Task: estimate the r²SCAN+rVV10 result for BuPO3H2 adsorbed on TiN(111), with a full layer of NH in the places of the next N (intact molecule, surface coverage 0.68 nm^-2) (remark: an idealized termination).
Answer: adsorption-induced deformation energy of the surface 0.28 eV, adsorbate contribution to the deformation energy 0.12 eV, interaction term of the adsorption energy, with adsorbate and surface in their deformed geometries -1.41 eV and nonlocal dispersion contribution to the adsorption energy -0.37 eV

Q: What does r2SCAN give for Co on Si's site in diamond cubic Si [Fd-3m] (charge -1) (remark: rough, as its electronic state depends on the k-points; its structure depends on the supercell's size)?
A: The nearest-neighbor Co–Si distance is 2.19 angstrom, the spring constant for stretching between cobalt and the closest silicon atom is 9.6 eV/Å², the distance between Co and its 2nd closest neighboring Si atom is 2.21 angstrom, the bond-stretching force constant between cobalt and its 2nd closest silicon atom is 9.1 eV/Å², the Co–Si distance (3rd to 4th nearest Si atoms) is 2.21 angstrom and the Co–Si stretching force constant for the 3rd to 4th nearest Si atoms is 7.6 eV/Å².

Q: What does r²SCAN+rVV10 give for the band of the symmetric C-H stretch of CH3 bonded to N (2 modes per cell) at the reacting site after the step O-H* + SiMe2(NMe2)2 → O-SiMe2(NMe2)* + HNMe2 on SiO2(101) (α-cristobalite, 4.9 single silanols/nm²) (A_cell = 1.6 nm²) (remark: the product may have lower forms)?
A: The mean bond distance of the stretching bonds is 1.098 angstrom and the longitudinal interatomic force constant (Cartesian IFC) of the bond is 28.5 eV/Å².

Q: What does scalar-relativistic r²SCAN give for an isolated pair of neutral Na and Au atoms (lowest electronic state found, relative to the separate atoms) (remark: not checked against measurements)?
A: The E_int at R = 1.2 Å is 43.85 eV, the E_int at R = 1.3 Å is 28.11 eV, the E_int at R = 1.4 Å is 17.82 eV, the E_int at R = 1.5 Å is 11.03 eV, the E_int at R = 1.6 Å is 6.513 eV and the E_int at R = 1.8 Å is 1.391 eV.

Task: estimate the rev-vdW-DF2//r²SCAN+rVV10 result for the reaction H(g) → H(surface) on initially bare Mo(110), after adsorbing 14.3 H per nm² (0.84 nm² cell) (remark: r2SCAN+rVV10 missed its lab check).
Answer: mean differential reaction energy over the range from zero to this coverage -3.13 eV

Task: estimate the HSE06 + Boltzmann transport with a constant mean free path result for PdH [Fm-3m] (r2SCAN structure) (remark: the same calculation in r2SCAN missed its lab check; the lattice has imaginary phonons at 295 K in one or more functionals).
Answer: ordinary low-field Hall coefficient RH at 295 K (negative for electrons) -0.253 ×10⁻¹⁰ m³/C

Task: estimate the optB88-vdW//rev-vdW-DF2 result for the reaction Al(dmap)I* → AlI* + dmap* on Al/Ni-terminated NiAl(110) (dmap: 1-dimethylamino-2-propoxide) (remark: the same calculation in rev-vdW-DF2 missed its lab check).
Answer: forward barrier Ea,fwd, referenced to the adsorbed reactant 1.67 eV

Task: estimate the LDA result for Sc/Ta co-doped tetragonal Hf0.5Zr0.5O2 (P42/nmc) with 12.5% Sc and 12.5% Ta on the cation sites (0 GPa, Hf12Zr12Sc4Ta4O64 quasirandom supercell, single configuration) (remark: the same calculation in r2SCAN+rVV10 missed its lab check).
Answer: εr^S (static, mean) 51.3, ε_min^S (static, smallest principal value) 21.2, middle principal static relative permittivity at fixed strain 48.5 and highest principal static k value at fixed strain 84.2

Q: What does r²SCAN+rVV10//rev-vdW-DF2 give for CH3CCH on Si-terminated Mo5Si3(110) (remark: the same calculation in rev-vdW-DF2 missed its lab check)?
A: The ΔE_ads (negative for stable adsorption) is -2.87 eV and the formation energy referenced to gas-phase CH4 and H2 is 2.44 eV.

Task: estimate the LAK ΔSCF on r²SCAN geometries result for an O atom (bonded to 2 Hf at 1.99 to 2.01 Å and 1 Ti at 2.36 Å; 2.0 Å from the defect's centre; 2.3 Å into the monoclinic HfO2(010) from the electrode's outer plane) at an O vacancy (4.2 Å into the monoclinic HfO2(010) from the electrode's outer plane) in a stack of TiN(001)/HfO2(010)/TiN(001) heterostructure with HfO2 in the monoclinic phase (remark: atoms' shifts narrowly missed their lab check; one small model of the interface; the stack has a lower, rebuilt form; atoms move off their sites).
Answer: O 1s core-level shift relative to the same atom in the defect-free structure 0.23 eV

Task: estimate the rev-vdW-DF2 result for the reaction Rh(MeCp)(chd)* + O* → Rh(cyclo[C(CH2)CHCHCHCH])(chd)* + OH* on Rh(211) (chd: 1,3-cyclohexadiene).
Answer: carbon-hydrogen distance in the activated complex (bond being broken) 1.45 angstrom, forming H-O bond distance at the TS 1.42 angstrom, magnitude of the imaginary vibrational wavenumber at the saddle point, slab kept rigid 1453 cm⁻¹, net adsorbate charge at the transition state from Bader analysis -0.68 e and zero-point vibrational energy correction to the forward reaction barrier -0.16 eV

Q: What does a collision-limit estimate on CCSD(T)//PBE0-D3(BJ) give for the gas-phase reaction Rh(EtCp)(C2H4)2 → Rh(C2H4)2 + EtCp (remark: not checked against measurements)?
A: The upper limit of log10 k∞ (k∞ in s⁻¹) at 200 °C is -19.9, the upper limit of log10 k∞ (k∞ in s⁻¹) at 300 °C is -12.8 and the upper limit of log10 k∞ (k∞ in s⁻¹) at 400 °C is -7.8.